DFT results

HISS gives Au_Al in alpha-Al₂O₃ [R3̄c, No. 167] (spin magnetic moments of 2 and 1 μB in charge states 0 and -1, respectively) (remark: such values missed their lab check) a luminescence band width at 0 K for capture of an electron by the defect with charge 0 of 0.66 eV and an emission bandwidth at 0 K for hole capture by a center of charge -1 of 0.64 eV.

LAK with a full core hole on r2SCAN geometries predicts that an O atom (neighbours In at 2.12 Å (which has 6 O), In at 2.15 Å (6 O), In at 2.21 Å (6 O)) in amorphous In2O3 (defect-free, quenched sample 5, 1 eV broadening, energy scale calibrated to ZnO's measured peak) (remark: such values missed their lab check; a learned potential made the glass) has a rising-edge energy at 0.25 Mb in the O K-edge absorption spectrum of 531.41 eV, an O K-edge absorption centroid position in the 528–548 eV window of 537.83 eV, a photon energy of the 1st of 2 absorption maxima at the oxygen K edge of 533.3 eV and an O K-edge XAS peak position (peak 2 of 2) of 537.5 eV.